{"formula": "intermediate in the aqueous cleavage of the Zr-N bond of ZrF3-NHZr(OH)3 (a cluster model of the oxidised surface of a nitride of Zr) by HCl", "case": "3 further explicit waters, etchant at 1 mol/L, its parts already together, a path on which the metal first binds the new group; at this point: with the bond whole and a new group other than water on the metal", "xc": "ωB97M-V/SMD//B3LYP-D4", "WBI(Zr–N_leaving)": 0.48, "q_IAO(central Zr) [e]": 1.75, "IAO charge on the leaving N [e]": -0.97}